Computed values

Crystal & System & Method & Remark & Result \\
\hline
W(110) (clean surface) & reaction [C4H9S]* + Ru(EtCp)2 → EtCp* + [C4H9S]Ru(EtCp) (Ru(EtCp)2 = bis(ethylcyclopentadienyl)ruthenium) at a full inhibitor layer of butanethiol (bound by BuSH → C4H9S* + ½ H2; 6.1 per nm²), less one molecule per cell,, surface cell area 1.48 nm², p = 10 Pa & transition-state theory on rev-vdW-DF2//r2SCAN+rVV10 & not checked against measurements; from a constrained structure, not a true saddle; the final products' energy is unknown; the reference layer relaxed to a lower form; with estimated vibrations & log10(r$_{net}$ / s⁻¹) per site at 150 °C, competing reactions neglected -66.0; log10(r$_{net}$ / s⁻¹) per site at 250 °C, competing reactions neglected -53.7; log10(r$_{net}$ / s⁻¹) per site at 350 °C, competing reactions neglected -45.4 \\
Cu(100) (clean surface) & reaction Hf(NMe2)4 → C8H23HfN4* + H* (by C-H scission; Hf(NMe2)4 = tetrakis(dimethylamido)hafnium) at a full inhibitor layer of butanethiol (bound by BuSH → C4H9S* + ½ H2; 5.9 per nm²), surface cell area 1.01 nm², p = 10 Pa & transition-state theory on optB88-vdW//r2SCAN+rVV10 & not checked against measurements; a surface atom is drawn up, over an unknown barrier; from a constrained structure, not a true saddle; the final products' energy is unknown; with estimated vibrations & log10(r$_{net}$ / s⁻¹) per site at 150 °C, competing reactions neglected -41.8; log10(r$_{net}$ / s⁻¹) per site at 250 °C, competing reactions neglected -34.9; log10(r$_{net}$ / s⁻¹) per site at 350 °C, competing reactions neglected -30.1 \\
clean TiN(100) & reaction [C8H17S]* + Ru(tmm)(CO)3 → [C8H17S]Ru(tmm)(CO)2* + CO (Ru(tmm)(CO)3 = tricarbonyl(trimethylenemethane)ruthenium) at a full inhibitor layer of 1-octanethiol (bound by OctSH → C8H17S* + ½ H2; 5.6 per nm²), less one molecule per cell,, surface cell area 1.78 nm², p = 10 Pa & transition-state theory on rev-vdW-DF2//r2SCAN+rVV10 & not checked against measurements; from a constrained structure, not a true saddle; its electronic state is in doubt; the final products' energy is unknown; the reference layer relaxed to a lower form; with estimated vibrations & log10(r$_{net}$ / s⁻¹) per site at 150 °C, competing reactions neglected -39.3; log10(r$_{net}$ / s⁻¹) per site at 250 °C, competing reactions neglected -32.3; log10(r$_{net}$ / s⁻¹) per site at 350 °C, competing reactions neglected -27.4 \\
amorphous HfO$_{2}$ surface bearing 6.7 OH groups per nm² & reaction Hf(NMe2)4 → HfC8H24N4(H)* (in which the surface's O-H bond parts, with what it took from the surface in brackets; Hf(NMe2)4 = tetrakis(dimethylamido)hafnium) at a full inhibitor layer of butyltrihydroxysilane (bound by Si(nBu)(OH)3 + OH* → SiC4H11O3* + H2O; 4.2 per nm²), less one molecule per cell,, surface cell area 1.19 nm², p = 10 Pa & transition-state theory on rev-vdW-DF2//r2SCAN+rVV10 & not checked against measurements; from a constrained structure, not a true saddle; one patch of a glass that a learned potential made; the product can fall back, so it assumes a further step that takes 1 s; the reference layer relaxed to a lower form; with estimated vibrations & log10(r$_{net}$ / s⁻¹) per site at 150 °C, competing reactions neglected -6.6; log10(r$_{net}$ / s⁻¹) per site at 250 °C, competing reactions neglected -9.3; log10(r$_{net}$ / s⁻¹) per site at 350 °C, competing reactions neglected -11.2 \\
dried a-SiO$_{2}$ substrate with strained Si exposed at the surface and free OH at 1.4 groups/nm² & reaction [C4H9S]* + Ru(tmm)(CO)3 → [C4H9S]Ru(tmm)(CO)2* + CO (Ru(tmm)(CO)3 = tricarbonyl(trimethylenemethane)ruthenium) at a full inhibitor layer of butanethiol (bound by BuSH → C4H9S* + H*; 0.7 per nm²), surface cell area 1.45 nm², p = 10 Pa & transition-state theory on rev-vdW-DF2//r2SCAN+rVV10 & not checked against measurements; an unconfirmed saddle; one patch of a glass that a learned potential made; the slab has a lower form; with estimated vibrations & log10(r$_{net}$ / s⁻¹) per site at 150 °C, competing reactions neglected -15.8; log10(r$_{net}$ / s⁻¹) per site at 250 °C, competing reactions neglected -13.0; log10(r$_{net}$ / s⁻¹) per site at 350 °C, competing reactions neglected -11.0 \\
amorphous MoO3 with 4.1 OH per nm² (a model of molybdenum's native oxide) & reaction O-H* + Ru(tmm)(CO)3 → O-Ru(CO)3(tmm·H)* (Ru(tmm)(CO)3 = tricarbonyl(trimethylenemethane)ruthenium) at a full inhibitor layer of butanethiol (bound by BuSH + OH* → C4H9S* + H2O; 4.1 per nm²), less one molecule per cell,, 1.46 nm² cell, gas at 10 Pa & transition-state theory on optB88-vdW//r2SCAN+rVV10 & not checked against measurements; from a constrained structure, not a true saddle; one patch of a glass that a learned potential made; the product can fall back, so it assumes a further step that takes 1 s; with estimated vibrations & log10(r$_{net}$ / s⁻¹) per site at 150 °C, competing reactions neglected -8.9; log10(r$_{net}$ / s⁻¹) per site at 250 °C, competing reactions neglected -7.9; log10(r$_{net}$ / s⁻¹) per site at 350 °C, competing reactions neglected -8.7 \\
amorphous Si$_{3}$N$_{4}$, surface groups: 4.3 NH$_{2}$/nm² + 4.3 NH/nm² & reaction N-H* + MoCl5 → N-MoCl4* + HCl at a full inhibitor layer of butyltrihydroxysilane (bound by Si(nBu)(OH)3 + NH2* → SiC4H11O3* + NH3; 3.4 per nm²), surface cell area 1.16 nm², p = 10 Pa & transition-state theory on HSE06-D3(BJ)//r2SCAN+rVV10 & not checked against measurements; a higher saddle may lie on the way; from a constrained structure, not a true saddle; its edge-sharing tetrahedra may be unusually reactive; its electronic state is in doubt; one patch of a glass that a learned potential made; the separated products may be too high; the slab has a lower form; with estimated vibrations & log10(r$_{net}$ / s⁻¹) per site at 250 °C, competing reactions neglected -22.9; log10(r$_{net}$ / s⁻¹) per site at 400 °C, competing reactions neglected -18.2; log10(r$_{net}$ / s⁻¹) per site at 550 °C, competing reactions neglected -15.3 \\
bare β-Mo2N(001) & reaction HfCl4 → HfCl3* + Cl*, surface cell area 1.44 nm², p = 10 Pa & transition-state theory on r2SCAN+rVV10 & this method missed its lab check on sticking probabilities; r2SCAN+rVV10's magnetism here may be an artefact; the product can fall back, so it assumes a further step that takes 1 s; the product is barely a minimum; the slab has a lower form & log10(r$_{net}$ / s⁻¹) per site at 150 °C, competing reactions neglected -9.1; log10(r$_{net}$ / s⁻¹) per site at 250 °C, competing reactions neglected -7.2; log10(r$_{net}$ / s⁻¹) per site at 350 °C, competing reactions neglected -5.9; log10(r$_{net}$ / s⁻¹) per site at 450 °C, competing reactions neglected -4.9 \\
Si(100)-(2×1), with one Cl on each dimer atom & reaction RuCp2 → Ru(C5H5)* + C5H5* (opening one of the surface's Si-Si bonds; RuCp2 = bis(cyclopentadienyl)ruthenium), 1.18 nm² cell, gas at 10 Pa & transition-state theory on rev-vdW-DF2//r2SCAN+rVV10 & this method missed its lab check on sticking probabilities; the product can fall back, so it assumes a further step that takes 1 s; with estimated vibrations & log10(r$_{net}$ / s⁻¹) per site at 150 °C, competing reactions neglected -47.8; log10(r$_{net}$ / s⁻¹) per site at 250 °C, competing reactions neglected -41.2; log10(r$_{net}$ / s⁻¹) per site at 350 °C, competing reactions neglected -36.7; log10(r$_{net}$ / s⁻¹) per site at 450 °C, competing reactions neglected -33.4 \\
bare Mo(110) & reaction Ru(cymene)(chd) → Ru(chd)* + cymene* (Ru(cymene)(chd) = (1,3-cyclohexadiene)(p-cymene)ruthenium), 1.12 nm² cell, gas at 10 Pa & transition-state theory on r2SCAN+rVV10 & this method missed its lab check on sticking probabilities; a by-product's leaving isn't counted; a higher saddle may lie on the way; crowded by its periodic images; the adsorbed molecule has a nearly broken bond; the product can fall back, so it assumes a further step that takes 1 s; with estimated vibrations & log10(r$_{net}$ / s⁻¹) per site at 150 °C, competing reactions neglected -20.6; log10(r$_{net}$ / s⁻¹) per site at 250 °C, competing reactions neglected -16.3; log10(r$_{net}$ / s⁻¹) per site at 350 °C, competing reactions neglected -13.4; log10(r$_{net}$ / s⁻¹) per site at 450 °C, competing reactions neglected -11.3 \\
native oxide of tungsten, modeled as amorphous WO$_{3}$ with 4.1 OH per nm² & reaction Mo(cht)(CO)3 → Mo(cht)(CO)2* + CO (Mo(cht)(CO)3 = tricarbonyl(cycloheptatriene)molybdenum), surface cell area 1.46 nm², p = 10 Pa & transition-state theory on rev-vdW-DF2//r2SCAN+rVV10 & this method missed its lab check on sticking probabilities; a structure isn't fully relaxed; one patch of a glass that a learned potential made; the path was followed in a higher electronic state & log10(r$_{net}$ / s⁻¹) per site at 150 °C, competing reactions neglected -12.8; log10(r$_{net}$ / s⁻¹) per site at 250 °C, competing reactions neglected -10.5; log10(r$_{net}$ / s⁻¹) per site at 350 °C, competing reactions neglected -8.9; log10(r$_{net}$ / s⁻¹) per site at 450 °C, competing reactions neglected -7.7 \\
amorphous Al$_{2}$O$_{3}$ surface bearing 7.2 OH groups per nm² & reaction GeCl4 → GeCl3* + Cl* (with one of the surface's OH pulled off it and onto the Ge, so that the unit has no bond to the surface), surface cell area 1.11 nm², p = 10 Pa & transition-state theory on optB88-vdW//r2SCAN+rVV10 & r2SCAN+rVV10 missed its lab check on sticking probabilities; a lower path may exist; a product has no bond to the surface, and might desorb; includes a surface proton's move; one patch of a glass that a learned potential made; the product can fall back, so it assumes a further step that takes 1 s; the saddle may be that of another motion; the slab has a lower form; with estimated vibrations & log10(r$_{net}$ / s⁻¹) per site at 150 °C, competing reactions neglected -1.2; log10(r$_{net}$ / s⁻¹) per site at 250 °C, competing reactions neglected -3.3; log10(r$_{net}$ / s⁻¹) per site at 350 °C, competing reactions neglected -5.0; log10(r$_{net}$ / s⁻¹) per site at 450 °C, competing reactions neglected -6.2 \\